Computed values

Compound, Space group, Case, Functional, Result
Hf3Ta4NbC8, Cm, "N substituting for C (site 2 of 8), 1 in 24", HSE12, DOS within ~0.4 eV of EF 0.218 states/eV per atom
La2YSb2, P4/mbm, "neutral C interstitial, 30-atom cell", optB88-vdW, DOS within ~0.4 eV of EF 0.805 states/eV per atom
Ru2Rh9Pt, P4/mmm, -, r²SCAN+D3(BJ), DOS within ~0.4 eV of EF 1.162 states/eV per atom
Nb₁₂Pd₃In, "Pmmm, no. 47", "neutral Nb-site vacancy (V_Nb) (site 4 of 5), calculated in a cell of 32 atoms", HSE06, DOS within ~0.4 eV of EF 0.784 states/eV per atom
Zr3TaSi2, Fmm2, -, HSE06, DOS within ~0.4 eV of EF 0.348 states/eV per atom
Zr₈C₃N₄, "C2/m, no. 12", "neutral C-site vacancy (V_C) (site 1 of 2), calculated in a cell of 30 atoms", PBEsol, DOS within ~0.4 eV of EF 0.302 states/eV per atom
ZnVAlO₄, "Imma, no. 74", "Mn dopant on a vanadium site (Mn_V), 1 in every 4 substituted", PBEsol, DOS within ~0.4 eV of EF 0.351 states/eV per atom; spin polarization near the Fermi level 95.44 %; total magnetic moment per cell 10 μ_B; maximum local spin moment 3.571 μ_B
HfNiGe₂, "P4/nmm, no. 129", -, HSE06, DOS within ~0.4 eV of EF 0.433 states/eV per atom